First-principles data

[r2SCAN] LiTaN2 (R-3m), (0001) surface: VBM depth below vacuum = 3.25 eV
[derived from the study of a defect (r2SCAN, against HSE06's band edges), and from the study of self-trapping (r2SCAN, with the carrier's self-interaction removed)] BeGa2O4 (R-3): energy to replace an electron hole with H⁺ = -1.37 eV
[r2SCAN+rVV10] Ba2Pa2O7 (Fd-3m): shear modulus μ = 55 GPa, Young's modulus = 144 GPa
[r2SCAN+rVV10] KLi3TiO4 (I41/a): D_calc = 2.74 g/cm^3, energy of cohesion = 5.02 eV/atom
[r2SCAN+U] ordered Sr0.25Ca0.75Mn2O4 (P21/m): shear modulus μ = 74 GPa, Young's modulus = 183 GPa
[r2SCAN] NaCaLa4Pt6As6 (R-3): D_calc = 9.28 g/cm^3, formation energy ΔEcp relative to the most competing phases = 13 meV atom⁻¹, energy of cohesion = 5.16 eV/atom, density of states at the Fermi level = 0.24 per eV per atom
[QSGW] SrBiSbO6 (P312): calculated band-gap energy = 5.14 eV
[r2SCAN+rVV10] In8As6Te3 (P31m): D_calc = 5.65 g/cm^3, formation energy ΔEcp relative to the most competing phases = 32 meV atom⁻¹, energy of cohesion = 3.11 eV/atom, density of states at the Fermi level = 0.05 per eV per atom
[r2SCAN+U] β-manganese dioxide: shear modulus μ = 118 GPa, Young's modulus = 306 GPa
[r2SCAN] BaYAgSeS2 (P21/m): calculated band-gap energy = 1.05 eV
[r2SCAN+U+rVV10] O3-cobalt dioxide: bulk modulus B = 81 GPa
[r2SCAN+rVV10] CaSnN2 (Fdd2): V/N = 14.6 Å^3/atom
[a learned potential, on a structure that the potential relaxed and DFT didn't] LiGe2 (F-43m): volume after relaxation with a machine-learning interatomic potential instead of DFT = 19.44 Å^3/atom, MLFF formation energy E_form of the MLFF-optimised structure without DFT re-optimisation = 0.039 eV/atom, MLP-predicted formation energy with respect to competing phases for a structure relaxed by the MLP only, without DFT = 230 meV atom⁻¹
[r2SCAN] Sc4Ge3Se (Cmcm): area-averaged γ of the equilibrium crystal shape (ECS) = 0.65 J m-2, proportion of the equilibrium particle surface occupied by the dominant facet type = 51 %, flatness of the minimum-surface-energy crystal shape = 2.32, crystal elongation from the Wulff construction = 1.05, Wulff shape sphericity Ψ = 0.77, formation energy of a 5 nm nanoparticle = -1.016 eV/atom
[r2SCAN+rVV10] Rh4GaGeAs2 (P1), (1-10) surface: surface energy per unit area = 1.19 J m-2
[r2SCAN+rVV10] Ta8W (P-31m): D_calc = 17.10 g/cm^3, formation energy ΔEcp relative to the most competing phases = 15 meV atom⁻¹, energy of cohesion = 8.36 eV/atom, density of states at the Fermi level = 1.08 per eV per atom